Formula & Space group & Case & Method & Remark & Result \\
\hline
monoclinic gallium(III) oxide & - & Be atom occupying a Ga lattice site, tetrahedral Ga site, charge +1, no free-carrier scattering, 1e20 defects/cm³ & PBEsol (partly with r2SCAN force constants) + T-matrix and Boltzmann transport & the same calculation in r2SCAN missed its lab check on dopants that give free carriers & avg. phonon-defect scattering rate (ΔM only, f = 1.5 THz) 0.32 ns⁻¹; avg. phonon-defect scattering rate (ΔM only, f = 2 THz) 1.1 ns⁻¹; avg. phonon-defect scattering rate (ΔM only, f = 3 THz) 5.3 ns⁻¹; avg. phonon-defect scattering rate (ΔM only, f = 4 THz) 20 ns⁻¹; avg. phonon-defect scattering rate (ΔM only, f = 6 THz) 48 ns⁻¹ \\
zinc-blende InP & F-43m & W on In's site, neutral, 1 unpaired electron, 1e20 defects/cm³ & r2SCAN + T-matrix and Boltzmann transport & this method missed its lab check; leaves out scattering by the defect's spin or reorientation; sensitive to a small gap between the defect's levels & avg. phonon-defect scattering rate (ΔM only, f = 0.5 THz) 0.020 ns⁻¹; avg. phonon-defect scattering rate (ΔM only, f = 1 THz) 0.60 ns⁻¹; avg. phonon-defect scattering rate (ΔM only, f = 1.5 THz) 15 ns⁻¹; avg. phonon-defect scattering rate (ΔM only, f = 2 THz) 21 ns⁻¹; avg. phonon-defect scattering rate (ΔM only, f = 3 THz) 11 ns⁻¹ \\
ZnInGaO$_4$ (indium gallium zinc oxide) & R3m & Ti atom occupying a Zn lattice site, ordered model, charge +2, no free-carrier scattering, 1e20 defects/cm³ & HSE06 (partly with r2SCAN force constants) + T-matrix and Boltzmann transport & the same calculation in r2SCAN missed its lab check on dopants that give free carriers; the real, disordered material conducts heat much less well & avg. phonon-defect scattering rate (ΔM only, f = 1.5 THz) 0.035 ns⁻¹ \\
4H-silicon carbide & P6$_3$mc & Re atom occupying a C lattice site, 4H polytype, quasi-cubic (k) C site, charge +1, 2 unpaired electrons, Re relaxed off the site, no free-carrier scattering, 1e20 defects/cm³ & r2SCAN + T-matrix and Boltzmann transport & this method missed its lab check on dopants that give free carriers; leaves out scattering by the defect's spin or reorientation & avg. phonon-defect scattering rate (ΔM only, f = 2 THz) 4.5 ns⁻¹; avg. phonon-defect scattering rate (ΔM only, f = 3 THz) 56 ns⁻¹; avg. phonon-defect scattering rate (ΔM only, f = 4 THz) 740 ns⁻¹; avg. phonon-defect scattering rate (ΔM only, f = 6 THz) 150 ns⁻¹; avg. phonon-defect scattering rate (ΔM only, f = 8 THz) 63 ns⁻¹; avg. phonon-defect scattering rate (ΔM only, f = 12 THz) 80 ns⁻¹ \\
AlSb (aluminum antimonide) & - & H atom occupying a Sb lattice site, neutral, H relaxed off the site, like an interstitial beside a vacancy, 1e20 defects/cm³ & r2SCAN + T-matrix and Boltzmann transport & this method missed its lab check; rough, as an atom is too loosely held to be harmonic & avg. phonon-defect scattering rate (ΔM only, f = 0.5 THz) 0.062 ns⁻¹; avg. phonon-defect scattering rate (ΔM only, f = 1 THz) 0.95 ns⁻¹; avg. phonon-defect scattering rate (ΔM only, f = 1.5 THz) 5.3 ns⁻¹; avg. phonon-defect scattering rate (ΔM only, f = 2 THz) 19 ns⁻¹; avg. phonon-defect scattering rate (ΔM only, f = 3 THz) 78 ns⁻¹ \\